## TlIn2GaO4(OH)4 in P21, (001) surface
HSE06, as a correction to r²SCAN+rVV10 results
HSE06 ionization potential of the most stable surface: 7.97 eV
depth of the HSE06 conduction band minimum below the vacuum level: 5.03 eV

## Sn4B2O11 in P2
HSE06 hybrid DFT results
calculated energy gap: 2.78 eV

## NiFeZr8Ru7Te8 in F-43m
r²SCAN+rVV10, harmonic results
frequency of the lowest-lying optic mode at the Brillouin-zone centre (r²SCAN, imaginary taken as negative): -102 1/cm
frequency of the top phonon branch at Γ at the r2SCAN level, ignoring LO-TO splitting: 236 1/cm
DFT (r2SCAN) frequency of the lowest-lying period-doubling lattice mode (imaginary taken as negative): -102 1/cm
frequency of the leading phonon instability in r²SCAN (negative, 0 if no mode is unstable): -102 1/cm
r²SCAN maximum phonon frequency ω_max: 270 1/cm

## Cs2AgI3(013) in Pnma, against: Si
band alignment in G0W0 (on r²SCAN's bands) results
remark: about 0.3 eV less on a face of like energy
G0W0 electron injection barrier from Si at the most stable facet: 2.69 eV

## NaAgAl2F8 in Amm2
r2SCAN meta-GGA results
formation energy: -3.29 eV atom⁻¹

## CsNbWN4 in R-3m
r²SCAN+rVV10 results
volume: 21.7 Å³/atom

## Cs4Hf10Zr4C7O14 in R3
r2SCAN meta-GGA results
formation energy: -2.37 eV atom⁻¹

## GdIn13Se21 in P3
HSE06 hybrid DFT results
calculated energy gap: 1.29 eV

## Ta11Pd20Hg8 in Imm2
r²SCAN+rVV10 results
ρ: 14.23 g/cm3
E_hull (compound itself excluded from the hull): 29 meV/atom
cohesive energy Ec: 5.12 eV atom⁻¹
density of states at the Fermi energy: 0.53 per eV per atom

## Ca3Mn2O5 in R-3m
HSE06 hybrid DFT results
calculated energy gap: 4.15 eV

## Li2Pd2Cu in I4/mmm
r2SCAN meta-GGA results
ρ: 7.16 g/cm3
E_hull (compound itself excluded from the hull): 73 meV/atom
cohesive energy Ec: 3.31 eV atom⁻¹
density of states at the Fermi energy: 0.22 per eV per atom

## NaPtAsS2 in Pca21
rev-vdW-DF2 results
ρ: 5.72 g/cm3
E_hull (compound itself excluded from the hull): 23 meV/atom

## Ni2O3 (nickel sesquioxide) in R-3
r2SCAN meta-GGA results
maximum local moment m_max: 1.47 μ_B
Js: 0.00 T
ferromagnetic stabilization energy relative to the lowest competing magnetic order: -19.2 meV per magnetic atom

## Cr3N4(10-14) in P-6m2
r2SCAN meta-GGA results
surface energy σ: 1.78 J m-2

## Sr2Be3Al2O8 in Pmn21
r2SCAN meta-GGA results
formation energy: -3.05 eV atom⁻¹

## MgCdAsCl in I212121
r²SCAN+rVV10 results
K0: 25 GPa

## Sr3V2O8 in R-3
r2SCAN meta-GGA results
net magnetic moment μ: 0.00 μ_B/atom

## Sc3Co11B4 in P6/mmm
r2SCAN meta-GGA results
calculated energy gap: 0.00 eV

## Ni5Zn3B2 in P4/mbm
r2SCAN meta-GGA results
modulus of rigidity: 37 GPa
modulus of elasticity in tension: 103 GPa

## V2Mn7Rh2Ir8(001) in Immm, slab: large
r2SCAN meta-GGA results
E_ads(N) from r2SCAN: -1.18 eV
E_ads(O) from r2SCAN: -0.55 eV
r2SCAN-calculated ΔΔE_ads(N − O): -0.64 eV

## WMoSi4 in P4/mmm
r2SCAN meta-GGA results
volume: 13.4 Å³/atom

## Ac3Ta3N8 in P4/mbm
r2SCAN meta-GGA results
net magnetic moment μ: 0.00 μ_B/atom

## Na3Mg2Nb9Ru2 in P4/mmm
r2SCAN meta-GGA results
volume: 20.4 Å³/atom

## BaCu7HgIn7O16 in C2/m
HSE06 hybrid DFT results
calculated energy gap: 1.70 eV